Computed values

a-In–Ga–Zn–O with cation ratio In:Ga:Zn = 2:1:3, 13 non-hydroxyl O atoms (those within 4 Å of the defect) at interstitial H (charge +1; as a hydroxyl; nearest metals Ga at 2.2 Å, Zn at 2.4 Å, Zn at 2.6 Å, Ga at 2.9 Å and In at 2.9 Å) by r2SCAN (remark: not checked against measurements; a learned potential made the glass; without the cell's charged background, about 0.2 eV higher per unit of positive charge) → average initial-state O 1s BE shift vs. the same atoms in the defect-free cell 0.14 eV
a-In–Ga–Zn–O with cation ratio In:Ga:Zn = 4:1:1, 12 O atoms (those within 4 Å of the defect) at interstitial H (charge -1; as H on metal; nearest metals Zn at 1.8 Å, In at 1.8 Å, Zn at 3.2 Å, Ga at 3.4 Å and Ga at 3.7 Å) by r2SCAN (remark: not checked against measurements; a learned potential made the glass; usually not the lowest form at this charge; includes a lasting rearrangement of the glass; without the cell's charged background, about 0.2 eV higher per unit of positive charge) → average initial-state O 1s BE shift vs. the same atoms in the defect-free cell 0.06 eV
amorphous Ga2O3, 14 O atoms (those within 4 Å of the defect) at an O vacancy holding one H (charge +1; as H on metal; the missing O was bonded to 3 Ga; nearest metals Ga at 1.9 Å, Ga at 2.2 Å, Ga at 2.2 Å, Ga at 3.2 Å and Ga at 3.4 Å) by r2SCAN (remark: not checked against measurements; a learned potential made the glass; without the cell's charged background, about 0.2 eV higher per unit of positive charge) → average initial-state O 1s BE shift vs. the same atoms in the defect-free cell 0.08 eV
a-In–Ga–Zn–O with cation ratio In:Ga:Zn = 1:3:6, 10 non-hydroxyl O atoms (those within 4 Å of the defect) at interstitial H (charge -1; as a hydroxyl; nearest metals Zn at 2.6 Å, Zn at 2.6 Å, Zn at 2.6 Å, Ga at 2.6 Å and Zn at 2.8 Å) by r2SCAN (remark: not checked against measurements; a learned potential made the glass; it may ionize in a larger cell; metals trap two of the electrons, and in HSE06 such forms are almost never as stable as charge +1; includes a lasting rearrangement of the glass; without the cell's charged background, about 0.2 eV higher per unit of positive charge) → average initial-state O 1s BE shift vs. the same atoms in the defect-free cell -0.07 eV
a-Ga-Zn-O (cation ratio Ga:Zn = 1:5), 11 non-hydroxyl O atoms (those within 4 Å of the defect) at interstitial H (charge +1; as a hydroxyl; nearest metals Zn at 2.4 Å, Zn at 2.5 Å, Zn at 2.5 Å, Zn at 2.6 Å and Zn at 2.8 Å) by r2SCAN (remark: not checked against measurements; a learned potential made the glass; includes a lasting rearrangement of the glass; without the cell's charged background, about 0.2 eV higher per unit of positive charge) → average initial-state O 1s BE shift vs. the same atoms in the defect-free cell 0.02 eV
a-Ga-Zn-O (cation ratio Ga:Zn = 5:1), 12 O atoms (those within 4 Å of the defect) at an O vacancy (charge 0; the missing O was bonded to 3 Ga; nearest metals Ga at 1.5 Å, Ga at 1.6 Å, Ga at 2.3 Å, Ga at 3.4 Å and Ga at 3.4 Å) by r2SCAN (remark: not checked against measurements; a learned potential made the glass) → average initial-state O 1s BE shift vs. the same atoms in the defect-free cell 0.03 eV
a-In-Zn-O (cation ratio In:Zn = 1:1), 22 non-hydroxyl O atoms (those within 4 Å of the defect) at an O vacancy holding two H (charge +2; as one H on metal and a hydroxyl; the missing O was bonded to 3 In and 1 Zn; nearest metals Zn at 1.8 Å, In at 2.2 Å, In at 2.3 Å, In at 2.8 Å and In at 3.0 Å) by r2SCAN (remark: not checked against measurements; a learned potential made the glass; without the cell's charged background, about 0.2 eV higher per unit of positive charge) → average initial-state O 1s BE shift vs. the same atoms in the defect-free cell 0.13 eV
a-In–Ga–Zn–O with cation ratio In:Ga:Zn = 3:2:1, 11 O atoms (those within 4 Å of the defect) at an O vacancy (charge 0; the missing O was bonded to 2 In and 1 Ga; nearest metals In at 1.5 Å, In at 1.8 Å, Ga at 2.2 Å, In at 3.6 Å and Ga at 3.7 Å) by r2SCAN (remark: not checked against measurements; a learned potential made the glass; the structure isn't a minimum in HSE06) → average initial-state O 1s BE shift vs. the same atoms in the defect-free cell 0.23 eV
amorphous Ga-Zn oxide (Ga:Zn = 2:1), 10 O atoms (those within 4 Å of the defect) at an O vacancy (charge 0; the missing O was bonded to 2 Ga and 1 Zn; nearest metals Ga at 1.7 Å, Zn at 1.7 Å, Ga at 2.4 Å, Ga at 3.2 Å and Ga at 3.5 Å) by r2SCAN (remark: not checked against measurements; a learned potential made the glass) → average initial-state O 1s BE shift vs. the same atoms in the defect-free cell 0.05 eV
a-In-Ga-O (cation ratio In:Ga = 1:2), 13 non-hydroxyl O atoms (those within 4 Å of the defect) at interstitial H (charge +1; as a hydroxyl; nearest metals Ga at 2.3 Å, In at 2.4 Å, In at 2.6 Å, Ga at 2.7 Å and In at 2.9 Å) by r2SCAN (remark: not checked against measurements; a learned potential made the glass; without the cell's charged background, about 0.2 eV higher per unit of positive charge) → average initial-state O 1s BE shift vs. the same atoms in the defect-free cell 0.08 eV
a-In–Ga–Zn–O with cation ratio In:Ga:Zn = 2:3:1, 11 O atoms (those within 4 Å of the defect) at interstitial H (charge -1; as H on metal; nearest metals Ga at 1.6 Å, In at 1.9 Å, Ga at 2.9 Å, In at 3.3 Å and Ga at 3.4 Å) by r2SCAN (remark: not checked against measurements; a learned potential made the glass; usually not the lowest form at this charge; includes a lasting rearrangement of the glass; without the cell's charged background, about 0.2 eV higher per unit of positive charge) → average initial-state O 1s BE shift vs. the same atoms in the defect-free cell 0.21 eV
a-In-Ga-O (cation ratio In:Ga = 1:5), 13 non-hydroxyl O atoms (those within 4 Å of the defect) at interstitial H (charge +1; as a hydroxyl; nearest metals Ga at 2.4 Å, In at 2.6 Å, Ga at 2.7 Å, Ga at 2.9 Å and Ga at 3.0 Å) by r2SCAN (remark: not checked against measurements; a learned potential made the glass; without the cell's charged background, about 0.2 eV higher per unit of positive charge) → average initial-state O 1s BE shift vs. the same atoms in the defect-free cell 0.08 eV
a-In-Ga-O (cation ratio In:Ga = 2:1), 13 O atoms (those within 4 Å of the defect) at interstitial H (charge -1; as H on metal; nearest metals In at 1.8 Å, In at 2.0 Å, In at 3.0 Å, In at 3.4 Å and Ga at 3.5 Å) by r2SCAN (remark: not checked against measurements; a learned potential made the glass; usually not the lowest form at this charge; includes a lasting rearrangement of the glass; without the cell's charged background, about 0.2 eV higher per unit of positive charge) → average initial-state O 1s BE shift vs. the same atoms in the defect-free cell -0.08 eV
low-density a-InGaZnO₄ (ρ = 4.75 g/cm³), 19 O atoms (those within 4 Å of the defect) at an O vacancy with one H 4.1 Å away (charge +1; as H on metal; the missing O was bonded to 2 Ga and 1 Zn; the metals nearest to the vacant site are Zn at 2.0 Å, Ga at 2.5 Å, Ga at 3.3 Å, In at 3.6 Å and In at 3.7 Å) by r2SCAN (remark: not checked against measurements; a learned potential made the glass; includes a lasting rearrangement of the glass; without the cell's charged background, about 0.2 eV higher per unit of positive charge) → average initial-state O 1s BE shift vs. the same atoms in the defect-free cell -0.10 eV
a-In–Ga–Zn–O with cation ratio In:Ga:Zn = 3:1:1, 17 O atoms (those within 4 Å of the defect) at an O vacancy with one H 3.4 Å away (charge -1; as H on metal; the missing O was bonded to 2 In, 1 Ga and 1 Zn; the metals nearest to the vacant site are In at 1.9 Å, In at 1.9 Å, In at 2.5 Å, Zn at 2.5 Å and Ga at 3.3 Å) by r2SCAN (remark: not checked against measurements; a learned potential made the glass; metals trap two of the electrons, and in HSE06 such forms are almost never as stable as charge +1; without the cell's charged background, about 0.2 eV higher per unit of positive charge) → average initial-state O 1s BE shift vs. the same atoms in the defect-free cell -0.08 eV
amorphous In-Ga-Zn oxide (In:Ga:Zn = 1:1:2), 11 non-hydroxyl O atoms (those within 4 Å of the defect) at interstitial H (charge +1; as a hydroxyl; nearest metals Zn at 2.4 Å, Zn at 2.6 Å, Ga at 2.6 Å, In at 2.8 Å and Ga at 2.8 Å) by r2SCAN (remark: not checked against measurements; a learned potential made the glass; without the cell's charged background, about 0.2 eV higher per unit of positive charge) → average initial-state O 1s BE shift vs. the same atoms in the defect-free cell 0.22 eV
amorphous In-Ga-Zn oxide (In:Ga:Zn = 10:1:1), 15 O atoms (those within 4 Å of the defect) at an O vacancy holding one H (charge -1; as H on metal; the missing O was bonded to 3 In and 1 Ga; nearest metals In at 1.8 Å, Ga at 1.9 Å, In at 2.4 Å, In at 2.8 Å and In at 3.4 Å) by r2SCAN (remark: not checked against measurements; a learned potential made the glass; it may ionize in a larger cell; metals trap two of the electrons, and in HSE06 such forms are almost never as stable as charge +1; without the cell's charged background, about 0.2 eV higher per unit of positive charge) → average initial-state O 1s BE shift vs. the same atoms in the defect-free cell -0.12 eV
a-In-Ga-O (cation ratio In:Ga = 3:1), 15 non-hydroxyl O atoms (those within 4 Å of the defect) at interstitial H (charge +1; as a hydroxyl; nearest metals In at 2.6 Å, In at 2.6 Å, In at 2.6 Å, In at 2.8 Å and In at 3.2 Å) by r2SCAN (remark: not checked against measurements; a learned potential made the glass; includes a lasting rearrangement of the glass; without the cell's charged background, about 0.2 eV higher per unit of positive charge) → average initial-state O 1s BE shift vs. the same atoms in the defect-free cell 0.06 eV
a-In-Zn-O (cation ratio In:Zn = 5:1), 17 O atoms (those within 4 Å of the defect) at an O vacancy holding two H (charge 0; as two H on metals; the missing O was bonded to 2 In and 1 Zn; nearest metals Zn at 2.0 Å, In at 2.2 Å, In at 2.5 Å, Zn at 2.7 Å and In at 3.5 Å) by r2SCAN (remark: not checked against measurements; a learned potential made the glass; includes a lasting rearrangement of the glass) → average initial-state O 1s BE shift vs. the same atoms in the defect-free cell -0.01 eV
a-In-Ga-O (cation ratio In:Ga = 1:1), 12 O atoms (those within 4 Å of the defect) at an O vacancy (charge 0; the missing O was bonded to 1 In and 2 Ga; nearest metals Ga at 1.4 Å, In at 1.9 Å, Ga at 2.2 Å, In at 3.6 Å and Ga at 3.7 Å) by r2SCAN (remark: not checked against measurements; a learned potential made the glass) → average initial-state O 1s BE shift vs. the same atoms in the defect-free cell 0.11 eV
a-In-Zn-O (cation ratio In:Zn = 1:3), 11 non-hydroxyl O atoms (those within 4 Å of the defect) at interstitial H (charge +1; as a hydroxyl; nearest metals Zn at 2.3 Å, Zn at 2.5 Å, In at 2.8 Å, In at 2.8 Å and In at 3.0 Å) by r2SCAN (remark: not checked against measurements; a learned potential made the glass; includes a lasting rearrangement of the glass; without the cell's charged background, about 0.2 eV higher per unit of positive charge) → average initial-state O 1s BE shift vs. the same atoms in the defect-free cell 0.02 eV
a-In-Zn-O (cation ratio In:Zn = 2:1), 12 non-hydroxyl O atoms (those within 4 Å of the defect) at two interstitial H from a split H2 (charge 0; as one H on metal and a hydroxyl; the metals nearest to either H are Zn at 1.7 Å, In at 2.1 Å, In at 2.6 Å, In at 2.8 Å and In at 2.9 Å) by r2SCAN (remark: not checked against measurements; a learned potential made the glass) → average initial-state O 1s BE shift vs. the same atoms in the defect-free cell 0.05 eV
TaN(001)/a-Al₂O₃/TaN(001) stack, model's 15 O atoms bonded to three Al and one Ta in the amorphous Al2O3 in a stack by PBEsol on r²SCAN geometries (remark: atoms' shifts narrowly missed their lab check; one small model of the interface; the stack has a lower, rebuilt form; the shift's zero is unsure by a few tenths of an eV) → average O 1s binding energy shift without final-state screening, with zero at the mean line in amorphous Al₂O₃ at a distance of 3 to 5.5 Å from the metal 0.31 eV, min. initial-state O 1s BE shift vs. the mean BE in a-Al₂O₃, 3–5.5 Å from the metal -0.08 eV, maximum initial-state contribution to the O 1s binding-energy shift, measured from the mean line 3 to 5.5 Å into the amorphous Al₂O₃ from the metal 0.62 eV
a-In–Ga–Zn–O with cation ratio In:Ga:Zn = 1:2:1, 19 non-hydroxyl O atoms (those within 4 Å of the defect) at an O vacancy holding two H (charge +2; as one H on metal and a hydroxyl; the missing O was bonded to 2 Ga and 1 Zn; nearest metals Ga at 1.6 Å, Zn at 2.7 Å, Ga at 2.8 Å, Ga at 2.8 Å and Ga at 3.1 Å) by r2SCAN (remark: not checked against measurements; a learned potential made the glass; without the cell's charged background, about 0.2 eV higher per unit of positive charge) → average initial-state O 1s BE shift vs. the same atoms in the defect-free cell 0.18 eV